DFT results

formula	symmetry	case	theory	remark	result	experiment
YPa3N4	P4/nmm	-	r2SCAN	-	magnetization M 0.00 μB per atom	-
CdZnZr2N4	P3m1	-	HSE06	-	theoretical minimum direct band gap 2.87 eV; mass density 6.65 g/cc	-
Bi2Sn2S5	P-3m1	-	HSE06+D3	-	theoretical minimum direct band gap 0.69 eV; theoretical band gap in the presence of spin-orbit coupling 0.16 eV; mass density 6.22 g/cc; decomposition energy ΔEd (compound minus competing phases) 70 meV per atom	-
Ti4WO11	P21/m	-	DD-r2SCANH with spin-orbit coupling	-	energy by which the lowest direct gap exceeds the band gap with the DD-r2SCANH functional 0.65 eV	-
LiTlMg2Zn4S8	P-4	-	r2SCAN+rVV10	-	volume 21.0 Å^3/atom	-
HfTi2O6	P321	-	r2SCAN+rVV10	-	mass density 6.30 g/cc; decomposition energy ΔEd (compound minus competing phases) 20 meV per atom; crystal binding energy relative to isolated atoms 7.26 eV per atom	-
Ti4Au5C3	P63/mmc	-	r2SCAN	-	theoretical electronic band gap 0.00 eV	-
BeGaPSe	Pmn21	-	HSE06	-	magnetization M 0.00 μB per atom	-
In7HfV7O28(CO4)	Cm	-	PBEsol	-	mass density 4.90 g/cc; decomposition energy ΔEd (compound minus competing phases) 46 meV per atom	-
La5CSb3	P63/mcm	(11-22) face	r2SCAN	-	specific surface energy 0.80 J m-2	-
La12Ce4OTe31	Cm	-	r2SCAN	-	mass density 6.61 g/cc; crystal binding energy relative to isolated atoms 4.46 eV per atom	-
Si4TeSe7	P2	-	r2SCAN	-	volume 27.5 Å^3/atom	-
Ba5Ge2Te2	Cmce	-	r2SCAN	-	mass density 5.15 g/cc; decomposition energy ΔEd (compound minus competing phases) -11 meV per atom; crystal binding energy relative to isolated atoms 3.83 eV per atom	-
YIn7Ge7O24(CO4)	P1	-	HSE06	-	theoretical electronic band gap 3.73 eV	-
Ge4Se	Cmcm	-	r2SCAN+rVV10	-	mass density 5.19 g/cc; decomposition energy ΔEd (compound minus competing phases) 37 meV per atom; crystal binding energy relative to isolated atoms 3.85 eV per atom; Fermi-level density of states 0.02 per eV per atom	-
AlCr2O5	Cmcm	(023) surface	r2SCAN	-	specific surface energy 1.07 J m-2	-
Hf24(CN)CN29	P1	-	r2SCANh	-	ΔHf -1.68 eV per atom	-
SiTe2	I-43m	-	r2SCAN	-	incompressibility 12 GPa	-
MnHf3Se7	P-3	-	r2SCAN+U	-	shear modulus μ 24 GPa; modulus of elasticity 59 GPa	-
CsY3Ru8Ge4Si2As2	P4/mmm	-	r2SCAN	-	volume 19.2 Å^3/atom	-
BeCo23O24	P1	-	r2SCAN+U	-	theoretical electronic band gap 1.42 eV	-
marcasite-type RuTe2	Pnnm	-	HSE06	-	theoretical minimum direct band gap 1.72 eV; theoretical band gap in the presence of spin-orbit coupling 0.98 eV	RuTe2 (phase not stated): band gap = 0.25 eV
InPaO4	C2/c	-	r2SCAN	-	shear modulus μ 68 GPa; modulus of elasticity 182 GPa	-
Sc5O6	C2/m	-	r2SCAN	-	shear modulus μ 106 GPa; modulus of elasticity 262 GPa	-
Ti6N5	P63/mcm	-	r2SCAN	-	theoretical electronic band gap 0.00 eV	-
Sc5AgIn2	Cmmm	(2 2 1) face	r2SCAN	-	work function Φ 3.77 eV	-
LiAgSe	F-43m	neutral Ag vacancy	r2SCAN	-	M_tot(with vacancy) − M_tot(pristine) 0.00 μ_B	-
ordered ScSe0.2S0.8	R-3m	-	r2SCAN	-	incompressibility 102 GPa	-
Rb8Mo3O12(AsO4)	P-1	-	r2SCAN+U	-	mass density 3.81 g/cc; decomposition energy ΔEd (compound minus competing phases) 34 meV per atom	-
cubic Gd2O3	-	-	r2SCAN	-	elongation of the Wulff shape 1; flatness of the Wulff polyhedron 1; Wulff area fraction of the main facet family 100 %; average surface energy of the equilibrium crystal shape 0.98 J m-2; E_form (5 nm NP) -3.585 eV per atom	-
BaAg2SiSe3S	Cm	(2 0 -1) face	r2SCAN+rVV10	may be polar	specific surface energy 0.73 J m-2	-
NaLaCo2O5	Pnma	-	r2SCAN+U	-	theoretical electronic band gap 2.57 eV	-